Calculated properties

Q: What does r2SCAN+rVV10 give for MgSnSb2 in I-42d (temperature: 300)?
A: The r2SCAN BTE lattice thermal conductivity along c at 300 K is 7.96 W m⁻¹ K⁻¹.